First-principles data

Calculations on an isolated pair of neutral Li and Cd atoms (lowest electronic state found, head-on collision, by centre-of-mass energy) with scalar-relativistic CCSD(T) (remark: not checked against measurements) yield a distance of closest approach at 1 eV of 2.045 angstrom, a distance of closest approach at 3 eV of 1.712 angstrom, a distance of closest approach at 10 eV of 1.317 angstrom, a distance of closest approach at 30 eV of 1.017 angstrom, a distance of closest approach at 100 eV of 0.741 angstrom and a distance of closest approach at 300 eV of 0.513 angstrom. With scalar-relativistic ωB97M-V, we obtain for a pair of neutral Na and W atoms in vacuum (lowest electronic state found, head-on collision, vs. center-of-mass energy) (remark: not checked against measurements; lacks spin-orbit coupling, which matters here) a distance of closest approach at 1 eV of 2.049 angstrom, a distance of closest approach at 3 eV of 1.861 angstrom, a distance of closest approach at 10 eV of 1.567 angstrom, a distance of closest approach at 30 eV of 1.283 angstrom and a distance of closest approach at 100 eV of 0.988 angstrom. With scalar-relativistic CCSD(T), we obtain for a pair of neutral Li and Pd atoms in vacuum (lowest electronic state found, head-on collision, vs. center-of-mass energy) (remark: not checked against measurements) a distance of closest approach at 1 eV of 1.518 angstrom, a distance of closest approach at 3 eV of 1.379 angstrom, a distance of closest approach at 10 eV of 1.162 angstrom, a distance of closest approach at 30 eV of 0.946 angstrom, a distance of closest approach at 100 eV of 0.704 angstrom and a distance of closest approach at 300 eV of 0.4998 angstrom. With scalar-relativistic MP2, we obtain for a pair of neutral H and Al atoms in vacuum (lowest electronic state found, head-on collision, vs. center-of-mass energy) (remark: not checked against measurements) a distance of closest approach at 1000 eV of 0.1048 angstrom. Calculations on a pair of neutral Cl and Sc atoms in vacuum (lowest electronic state found, head-on collision, vs. center-of-mass energy) with scalar-relativistic MP2 (remark: not checked against measurements) yield a distance of closest approach at 1 eV of 1.652 angstrom, a distance of closest approach at 3 eV of 1.591 angstrom, a distance of closest approach at 10 eV of 1.448 angstrom, a distance of closest approach at 30 eV of 1.235 angstrom, a distance of closest approach at 100 eV of 0.945 angstrom and a distance of closest approach at 300 eV of 0.711 angstrom. Calculations on a pair of neutral He and Kr atoms in vacuum (lowest electronic state found, head-on collision, vs. center-of-mass energy) with scalar-relativistic ωB97M-V (remark: the same calculation in r2SCAN missed its lab check on noble gases' repulsion below 80 eV) yield a distance of closest approach at 1000 eV of 0.2413 angstrom and a distance of closest approach at 3000 eV of 0.1377 angstrom. With scalar-relativistic PBE0, we obtain for a pair of neutral Ge and In atoms in vacuum (lowest electronic state found, head-on collision, vs. center-of-mass energy) (remark: not checked against measurements) a distance of closest approach at 1000 eV of 0.641 angstrom. Calculations on a pair of neutral Cl and Ge atoms in vacuum (lowest electronic state found, head-on collision, vs. center-of-mass energy) with scalar-relativistic CCSD(T) (remark: not checked against measurements) yield a distance of closest approach at 1000 eV of 0.512 angstrom. Calculations on a pair of neutral Fe and Mo atoms in vacuum (lowest electronic state found, head-on collision, vs. center-of-mass energy) with scalar-relativistic LDA (remark: not checked against measurements) yield a distance of closest approach at 1 eV of 1.466 angstrom, a distance of closest approach at 3 eV of 1.425 angstrom, a distance of closest approach at 10 eV of 1.330 angstrom, a distance of closest approach at 30 eV of 1.189 angstrom, a distance of closest approach at 100 eV of 0.987 angstrom and a distance of closest approach at 300 eV of 0.792 angstrom. Calculations on a pair of neutral Ne and Sc atoms in vacuum (lowest electronic state found, head-on collision, vs. center-of-mass energy) with scalar-relativistic ωB97M-V (remark: not checked against measurements) yield a distance of closest approach at 1 eV of 1.936 angstrom, a distance of closest approach at 3 eV of 1.650 angstrom, a distance of closest approach at 10 eV of 1.376 angstrom, a distance of closest approach at 30 eV of 1.119 angstrom, a distance of closest approach at 100 eV of 0.813 angstrom and a distance of closest approach at 300 eV of 0.591 angstrom. Calculations on an isolated neutral Tl–Tl atom pair (lowest electronic state found, head-on collision, vs. center-of-mass energy) with scalar-relativistic ωB97M-V (remark: not checked against measurements; lacks spin-orbit coupling, which matters here) yield a distance of closest approach at 1 eV of 2.266 angstrom, a distance of closest approach at 3 eV of 2.108 angstrom, a distance of closest approach at 10 eV of 1.869 angstrom, a distance of closest approach at 30 eV of 1.620 angstrom and a distance of closest approach at 100 eV of 1.337 angstrom. With scalar-relativistic MP2, we obtain for a pair of neutral B and Mn atoms in vacuum (lowest electronic state found, head-on collision, vs. center-of-mass energy) (remark: not checked against measurements; less sure, as one determinant describes the pair poorly) a distance of closest approach at 30 eV of 0.895 angstrom. Calculations on a pair of neutral Ni and Cu atoms in vacuum (lowest electronic state found, head-on collision, vs. center-of-mass energy) with scalar-relativistic MP2 (remark: not checked against measurements) yield a distance of closest approach at 1 eV of 1.690 angstrom, a distance of closest approach at 3 eV of 1.596 angstrom, a distance of closest approach at 10 eV of 1.411 angstrom and a distance of closest approach at 100 eV of 0.964 angstrom. With scalar-relativistic PBE0, we obtain for a pair of neutral N and Sr atoms in vacuum (lowest electronic state found, head-on collision, vs. center-of-mass energy) (remark: not checked against measurements) a distance of closest approach at 1000 eV of 0.4111 angstrom and a distance of closest approach at 3000 eV of 0.2633 angstrom. Calculations on an isolated pair of neutral Mn and Zn atoms (lowest electronic state found, head-on collision, by centre-of-mass energy) with scalar-relativistic MP2 (remark: not checked against measurements) yield a distance of closest approach at 1 eV of 2.286 angstrom, a distance of closest approach at 10 eV of 1.563 angstrom, a distance of closest approach at 100 eV of 0.971 angstrom, a distance of closest approach at 300 eV of 0.739 angstrom, a distance of closest approach at 1000 eV of 0.528 angstrom and a distance of closest approach at 3000 eV of 0.3742 angstrom. With scalar-relativistic LDA, we obtain for an isolated pair of neutral Pd and I atoms (lowest electronic state found, head-on collision, by centre-of-mass energy) (remark: not checked against measurements) a distance of closest approach at 1 eV of 1.893 angstrom, a distance of closest approach at 3 eV of 1.822 angstrom, a distance of closest approach at 10 eV of 1.670 angstrom, a distance of closest approach at 30 eV of 1.471 angstrom, a distance of closest approach at 100 eV of 1.217 angstrom and a distance of closest approach at 300 eV of 0.977 angstrom.